Al2 La1 Mg2 Mn4 Sc1 in #21 by PET-OMat-S (machine-learned potential) => transverse sound velocity v_t of the polycrystalline aggregate 2.311 km s⁻¹, Debye characteristic temperature from elastic data 293.3 K